## cubic Ag(100)/cubic RbCaF₃(100)
r²SCAN+rVV10 results
remark: this method failed a lab check: work of separation
work of separation: 0.427 J m⁻²

## trigonal HfS₂(0001)/orthorhombic Sr₂Ge(001)
r²SCAN+rVV10 results
work of separation: 0.987 J m⁻²
minimum distance across the interface d_min: 2.86 Å
interface dipole potential: 2.67 eV

## P63/mmc WSe2(0001) on Pnma SnS(100)
r²SCAN+rVV10 results
work of separation: 0.372 J m⁻²
minimum distance across the interface d_min: 3.46 Å
interface dipole potential: 0.0555 eV

## cubic BeSe(110)/monoclinic PbTi₃O₇(001), fit 4
r²SCAN+rVV10 results
work of separation: 1.07 J m⁻²
minimum distance across the interface d_min: 1.53 Å
interface dipole potential: 1.93 eV

## cubic CaSe(100)/tetragonal CuInSe₂(110), fit 2
r²SCAN+rVV10 results
work of separation: 0.546 J m⁻²
minimum distance across the interface d_min: 2.47 Å
interface dipole potential: -1.40 eV

## hexagonal NbGe₂(101̄0)/cubic Au(111), fit 2
r²SCAN+rVV10 results
work of separation: 2.31 J m⁻²
minimum distance across the interface d_min: 2.53 Å
Φ(NbGe₂) − Φ(Au): -1.39 eV

## Fm-3m Au(111) on R-3 MnTiO3(0001)
r²SCAN+rVV10 results
remark: this method failed a lab check: work of separation
work of separation: 1.14 J m⁻²

## orthorhombic Cs₂S₃(110)/monoclinic ZrMo₂O₈(201̄)
r²SCAN+rVV10 results
work of separation: 0.702 J m⁻²
minimum distance across the interface d_min: 2.49 Å
interface dipole potential: -2.07 eV